Simulation summary

Calculations on dissociation of adsorbed Ta(CH3)3Cl into Ta(CH3)3* and Cl* on Si-terminated TaSi2(10-12) with harmonic transition-state theory on RPBE//rev-vdW-DF2 (remark: the surface itself rearranges) yield a log10 of the backward rate constant in s⁻¹ (300 °C, per site at unit coverages) of 1.2.
Calculations on AlMe2Cl adsorbed on fluorinated bixbyite In2O3(111), with 10.1 F per nm² (associative (non-dissociative) adsorption at 0.56 nm⁻²) with r2SCAN+rVV10 (remark: one of several forms of this termination; a bond of the surface opens) yield a deformation energy of the surface of 1.23 eV, a deformation energy of the adsorbate of 0.98 eV, an interaction energy of the deformed adsorbate and surface of -4.72 eV and a nonlocal dispersion term of the adsorption energy of -0.37 eV.